We ran PBEsol on CdMgS2 (space group Pmn21) ([001] axis strained uniaxially by +1.2%) and found that its V/N is 23.6 Å3/atom. When KHBr2 (space group I4/mcm) is calculated with PBEsol, the V/N is 26.9 Å3/atom.